Simulation summary

With RPBE, we obtain for Nb3Mo (Fm-3m) (remark: doubtful: it includes the strain energy of another functional's geometry) a ΔH_mix from the Im-3m end members Mo and Nb of -51.70 meV atom⁻¹.